Calculated properties

barium platinum titanium oxide Ba₄PtTi₂O₁₀ (Cmce, orthorhombic), at 600 K; DFT-r2SCAN; phonon thermal conductivity (κ_ph): 1.3 W/m·K; isotopically pure lattice thermal conductivity: 1.3 W/m·K; lattice thermal conductivity of a polycrystal with 100 nm grains: 1.2 W/m·K; lattice component of thermal diffusivity: 0.48 mm²/s; volumetric specific heat at constant volume: 2.61 MJ/(m³ K); heat-capacity-weighted anharmonic linewidth (% of frequency): 6.4
LiSrN (P42/mmc), at 600 K; DFT-r2SCAN; lattice thermal conductivity κ_L in the a direction: 6.7 W/m·K; κ_L along b: 6.7 W/m·K; c-axis phonon thermal conductivity k_ph: 3.8 W/m·K